First-principles data

ordered Ga0.75Al0.25Sb in Amm2, +2.4% uniaxial strain along [001], other dimensions held
functional: PET-OMAD-S (machine-learned potential)
lowest q = 0 optical phonon frequency ν_opt (minus sign if imaginary): 43.09 cm-1